Si(100)-(2×1), with one Cl on each dimer atom, surface Si atom (bonded to 3 Si, and to C of the adsorbate; 1.9 Å below the adsorbate-free surface's top heavy atom) beside reacted AlMe3 (split into C2H6AlCl (with Cl from the slab, with no bond to the surface) and CH3 (on Si)), coverage 0.85 per nm² | HSE06 ΔSCF on r2SCAN+rVV10 geometries (remark: its lab check passed, but had no case like this; other products may be lower) | Si 2p3/2 XPS binding energy referred to the vacuum level of the surface before adsorption and calibrated to a single measured peak: 105.27 eV | Si 2p3/2 core-level shift with respect to the substrate line: 0.20 eV
ScCl3/Al(C2H5)3 thermal ALD of Al3Sc (ScCl3 dosed first) on Al/Sc-terminated Al3Sc(111), doses: 10 Pa for 2 s then 100 Pa for 10 s, with 5 s purges | a mean-field microkinetic model on rev-vdW-DF2 (worse than guessing on published processes) (remark: this model missed its lab check; the cycles deposit an excess of the co-reactant's metal, with solid Al4C3 favoured; growth may be false, as a reactant would probably just condense) | net growth per cycle (GPC) of Al at 100 °C: 2.2 atoms/nm² | net growth per cycle (GPC) of Sc at 100 °C: 0.0066 atoms/nm²
CH3CH2CH2C_ads → CH3CH2CHC_ads + H_ads on aluminum-terminated RuAl(100) | rev-vdW-DF2 (remark: not checked against measurements) | reaction energy with each species adsorbed separately: 0.09 eV
the gas-phase ion-pair formation e⁻ + GeMe2(NH2) → GeMe(NH2)⁺ + CH3⁻ + e⁻ | r2SCAN-D4//ωB97X-D3(BJ) (remark: not checked against measurements) | thermochemical threshold Eth(0 K): 9.63 eV
the Al adatom on Ca-terminated C15 Al2Ca(311), ideal cut, lowest-energy termination | RPBE (remark: the same calculation in r2SCAN missed its lab check on pure metals' adatoms; a lower path may exist; this ideal face wouldn't be stable in equilibrium) | migration energy Em for motion across [0-11]: 1.33 eV
HfO2(-111) (monoclinic, hydroxylated, 2.3 terminal OH nm⁻² + 2.3 bridging OH nm⁻²), surface Hf atom (bonded to 7 O; 1.8 Å below the adsorbate-free surface's top heavy atom) beside reacted HBr (split into Br (on Hf) and H (on O)), areal coverage of 0.76 per square nanometer | r2SCAN ΔSCF on r2SCAN+rVV10 geometries (remark: its lab check passed, but had no case like this; its calibration, in a metal, may not carry over; other products may be lower; less sure for a transition metal in a compound) | Hf 4f7/2 XPS binding energy referred to the vacuum level of the surface before adsorption and calibrated to a single measured peak: 21.48 eV
amorphous InGaZnO4 quenched at 3 K/ps, O atom (bonded to 2 In and 2 Ga; 2.69 Å from the defect) at an O vacancy holding one H (charge -1; as H on metal; the missing O was bonded to 1 In, 1 Ga and 2 Zn; nearest metals Zn at 1.6 Å, Zn at 1.9 Å, Ga at 2.2 Å, In at 2.6 Å and Ga at 3.0 Å) | HSE06 on r2SCAN geometries (remark: such values missed their lab check; a learned potential made the glass; metals trap two of the electrons, and in HSE06 such forms are almost never as stable as charge +1) | ¹⁷O quadrupolar coupling constant C_Q: -3.99 MHz
AbA/CaC/AcA/CbC-stacked 4-layer WSe2, registry given bottom first, anions in caps | HSE06-D3(BJ) on r2SCAN+rVV10 geometries (remark: not checked against measurements) | dipole potential step (upper vacuum relative to lower vacuum): 0.1 mV | out-of-plane 2D polarization (positive upward): 0.001 pC/m
amorphous In-Ga-Zn oxide (In:Ga:Zn = 2:1:1), In atom (neighbours O at 2.06, 2.14, 2.21 and 2.30 Å; H at 1.78 Å; nearest metal In at 3.14 Å; 1.78 Å from the defect) at an O vacancy holding one H (charge -1; as H on metal; the missing O was bonded to 3 In and 1 Zn; nearest metals In at 2.0 Å, In at 2.1 Å, Zn at 2.3 Å, In at 2.5 Å and Zn at 3.3 Å) | r2SCAN (remark: not checked against measurements; a learned potential made the glass; it may ionize in a larger cell; metals trap two of the electrons, and in HSE06 such forms are almost never as stable as charge +1; includes a lasting rearrangement of the glass; without the cell's charged background, about 0.2 eV higher per unit of positive charge; with the core hole its sign may differ) | In 1s binding energy shift in the initial-state approximation, relative to the In mean in the pristine film: 0.18 eV | In 1s binding energy shift in the initial-state approximation, relative to the same atom without the defect: 0.28 eV
gas-phase reaction CH3NHCH2CH2N(CH3)CH3 → CH3NHCHCH2 + HN(CH3)2 | transition-state theory on ωB97M(2)//PBE0-D3(BJ) with Lindemann falloff (remark: the same calculation in ωB97M-V missed its lab check on main-group rates) | log₁₀ of the unimolecular rate constant k_uni (s⁻¹) at 300 °C in 100 Pa of N2: -11.0
gaseous YCl2(NEtMe)⁺, doublet, rearranged, cation of: dichloro(ethylmethylamido)yttrium | ωB97X-D3(BJ) | ZPVE: 3.022 eV
GaN (P6_3mc, #186), wurtzite-type, uniaxial tension along [2-1-10] superimposed on a constant 4 GPa hydrostatic pressure, other stresses relaxed, stress and strain excluding the hydrostatic preload | r2SCAN | transverse strain perpendicular to the loading direction and to [0001] at 26.2% tensile strain: -12.9 %